First-principles data

dititanium nitride (Ti2N) (P42/mnm), bound Br–vacancy pair, with the vacancy on the Ti site,, Br coordinated by 4 N and 5 Ti
functional: r2SCAN meta-GGA
lowest of the three local vibrational mode energies of Br (host atoms fixed): 19 meV
ħω_2 of Br in the frozen host (ω1 ≤ ω2 ≤ ω3): 24 meV
highest Br vibrational frequency ħω in the rigid-lattice approximation: 32 meV